Calculated properties

With r2SCAN+rVV10, we obtain for Sr₂Sb₃ (space group P2₁/c) a stiffness matrix element C46 of -0.1 GPa. With r2SCAN+rVV10, we obtain for C₄₀H₂₄F₄N₂O₈Rh₂ (space group P1̄) a stiffness matrix element C44 of 3.6 GPa, a stiffness matrix element C55 of 4.5 GPa, a stiffness matrix element C66 of 2.9 GPa, a stiffness matrix element C14 of -1.6 GPa, a stiffness matrix element C15 of 0.6 GPa and a stiffness matrix element C16 of -2.1 GPa. Calculations on C₁₂H₁₈NiO₄ (space group P1̄) with r2SCAN+rVV10 yield a stiffness matrix element C44 of 7.0 GPa, a stiffness matrix element C55 of 20.2 GPa, a stiffness matrix element C66 of 12.0 GPa, a stiffness matrix element C14 of 1.4 GPa, a stiffness matrix element C15 of 10.4 GPa and a stiffness matrix element C16 of -0.1 GPa. With r2SCAN+rVV10, we obtain for leiteite (zinc metaarsenite) a stiffness matrix element C11 of 89.2 GPa, a stiffness matrix element C12 of 30.1 GPa, a stiffness matrix element C13 of 17.5 GPa, a stiffness matrix element C22 of 73.6 GPa, a stiffness matrix element C23 of 18.5 GPa and a stiffness matrix element C33 of 68.3 GPa.